Computed values

According to DFT-LDA, LiZrRhSn in F-43m (-0.75% biaxial strain in the (001) plane) has an E(ε) − E(0) of 1.193 meV/atom and a mean in-plane stress σ_∥ (positive = tensile) of -1.581 GPa.
According to vdW-DF3-opt2, Ni2La2SiAs in P-6m2 has a near-Fermi-level density of states (DOS, window half-width ≈ 0.2 eV) of 0.620 states/eV per atom.